Computed values

PBE run on Al₇Co₄Cu₃ (P3m1, No. 156), ε_[11-20] = +0.8%, uniaxial finished: density of states within about 0.4 eV of the Fermi level = 0.634 states/eV per atom, spin polarisation near the Fermi level = -30.96 %, largest spin moment on one atom = 1.180 μB, energy relative to the unstrained cell = 0.352 meV/atom, uniaxial stress, positive in tension = 1.027 GPa
PBE run on CaNi₄O₈ (R-3m, No. 166) finished: density of states within about 0.4 eV of the Fermi level = 0.488 states/eV per atom, spin polarisation near the Fermi level = 31.43 %, largest spin moment on one atom = 1.416 μB
LDA run on C₆MoTa₅ (C2/m, No. 12), at p = 10 GPa finished: density of states within about 0.4 eV of the Fermi level = 0.328 states/eV per atom
r2SCAN+rVV10 run on HfN₄Nb₃ (C2/c, No. 15) finished: density of states within about 0.4 eV of the Fermi level = 0.294 states/eV per atom
LDA run on ordered NiGe₀.₅Si₀.₅ (P2₁/m, No. 11), under biaxial strain of -2% in the (001) plane finished: density of states within about 0.4 eV of the Fermi level = 0.297 states/eV per atom, energy relative to the unstrained cell = 9.796 meV/atom, mean in-plane stress, positive in tension = -6.188 GPa
PBE run on Si₄TaTi (C2/m, No. 12), under biaxial strain of -0.5% in the (001) plane finished: density of states within about 0.4 eV of the Fermi level = 0.403 states/eV per atom
AM05 run on N₆RuSc₅ (P-3m1, No. 164) finished: density of states within about 0.4 eV of the Fermi level = 0.282 states/eV per atom
LDA (VWN) run on C14 ZrFe2 (P63/mmc), at 4.5 GPa finished: density of states within about 0.4 eV of the Fermi level = 1.159 states/eV per atom, spin polarisation near the Fermi level = -9.03 %, largest spin moment on one atom = 1.565 μB; vs experiment: ZrFe2 (MgCu2 type, Fd-3m) at ambient pressure: ordered moment 1.56 μB (for Fe)
rSCAN run on antiperovskite CFe₃Ga, ferromagnetic order finished: density of states within about 0.4 eV of the Fermi level = 0.778 states/eV per atom, spin polarisation near the Fermi level = -27.83 %, largest spin moment on one atom = 1.929 μB
PBE run on TaMo5N6 (C2/m), at 6 GPa finished: density of states within about 0.4 eV of the Fermi level = 0.440 states/eV per atom
r2SCAN run on CrCuGaW (P4mm, No. 99), at p = 12 GPa finished: density of states within about 0.4 eV of the Fermi level = 0.562 states/eV per atom, largest spin moment on one atom = 2.705 μB
optB88-vdW run on TiMo2PtS8 (P3m1), -1% biaxial strain in the (0001) plane finished: density of states within about 0.4 eV of the Fermi level = 0.312 states/eV per atom
PBE+D3(BJ) run on ordered Ta₀.₅Nb₀.₅WS₄ (Pmm2, No. 25), under biaxial strain of +1.5% in the (010) plane finished: density of states within about 0.4 eV of the Fermi level = 0.407 states/eV per atom, energy relative to the unstrained cell = 6.388 meV/atom, mean in-plane stress, positive in tension = 3.909 GPa
r2SCAN+rVV10 run on O₆ReSe (P6/mmm, No. 191), at p = 4.5 GPa (remark: doubtful) finished: density of states within about 0.4 eV of the Fermi level = 0.201 states/eV per atom
PBE run on Mn2PBr (Cm), -2% uniaxial strain along [100] finished: density of states within about 0.4 eV of the Fermi level = 0.413 states/eV per atom, largest spin moment on one atom = 3.632 μB, energy relative to the unstrained cell = 1.493 meV/atom, uniaxial stress, positive in tension = -1.090 GPa
WC run on CrMo₅N₈Zr₂ (P2/m, No. 10) finished: density of states within about 0.4 eV of the Fermi level = 0.471 states/eV per atom
r2SCAN+rVV10 run on CuO (Cmce, No. 64) finished: density of states within about 0.4 eV of the Fermi level = 0.659 states/eV per atom
PBEsol run on Ba2Ti2Fe2As4O (I4/mmm), +4.5% shear strain between [001] and [110] finished: density of states within about 0.4 eV of the Fermi level = 0.658 states/eV per atom, energy relative to the unstrained cell = 5.492 meV/atom, shear stress = 2.046 GPa
SCAN run on HfSi₄Ta₃ (Pmma, No. 51) finished: density of states within about 0.4 eV of the Fermi level = 0.368 states/eV per atom
PBEsol run on C₆Nb₃Ta₂Ti (Pm, No. 6) finished: density of states within about 0.4 eV of the Fermi level = 0.335 states/eV per atom
LDA run on Sc2Ge3Te6 (R3m), +1% biaxial strain in the (0001) plane finished: density of states within about 0.4 eV of the Fermi level = 0.253 states/eV per atom, energy relative to the unstrained cell = 1.510 meV/atom, mean in-plane stress, positive in tension = 0.856 GPa
LDA run on Al₂C₄Ta₃Ti₃ (P3m1, No. 156), under biaxial strain of +1% in the (10-10) plane finished: density of states within about 0.4 eV of the Fermi level = 0.327 states/eV per atom
PBEsol run on LiPdGaF6 (P-31c), +2% biaxial strain in the (0001) plane finished: density of states within about 0.4 eV of the Fermi level = 0.556 states/eV per atom, energy relative to the unstrained cell = 2.521 meV/atom, mean in-plane stress, positive in tension = 2.081 GPa
rev-vdW-DF2 run on ordered In₀.₅Ga₀.₅S (I4/mcm, No. 140), input structure in space group P4/ncc (remark: doubtful) finished: density of states within about 0.4 eV of the Fermi level = 0.089 states/eV per atom
PBE run on CHfNZr (Pm, No. 6), ε = +2% along [010], all other strain components zero finished: density of states within about 0.4 eV of the Fermi level = 0.239 states/eV per atom
r2SCAN run on ordered PtGe₀.₃₇₅Si₀.₆₂₅ (Pm, No. 6), ε_[100] = +1%, uniaxial finished: density of states within about 0.4 eV of the Fermi level = 0.256 states/eV per atom, energy relative to the unstrained cell = 0.971 meV/atom, uniaxial stress, positive in tension = 1.623 GPa
PBEsol run on PtNi2GeSi2 (Pmm2) finished: density of states within about 0.4 eV of the Fermi level = 0.267 states/eV per atom, shear modulus (Hill average) = 58.04 GPa, Young's modulus (Hill average) = 156.9 GPa
PBE run on Mn3Ni9Ga4 (P4/mmm), +0.8% biaxial strain in the (001) plane finished: density of states within about 0.4 eV of the Fermi level = 0.617 states/eV per atom, spin polarisation near the Fermi level = -19.41 %, largest spin moment on one atom = 3.400 μB, energy relative to the unstrained cell = 0.608 meV/atom, mean in-plane stress, positive in tension = 0.895 GPa
PBE run on Co₉MoTaTi (P4mm, No. 99) finished: density of states within about 0.4 eV of the Fermi level = 1.004 states/eV per atom
PBEsol run on ordered PdPt₃Ge₀.₅Si₃.₅ (Pm, No. 6) finished: density of states within about 0.4 eV of the Fermi level = 0.261 states/eV per atom
r2SCAN run on Ti5MoN6 (C2/m), -2.4% uniaxial strain along [001] finished: density of states within about 0.4 eV of the Fermi level = 0.423 states/eV per atom, energy relative to the unstrained cell = 7.725 meV/atom, uniaxial stress, positive in tension = -10.58 GPa
PBEsol run on Mn₂Ti Laves phase, under biaxial strain of -1.2% in the (0001) plane finished: density of states within about 0.4 eV of the Fermi level = 1.316 states/eV per atom, largest spin moment on one atom = 0.005 μB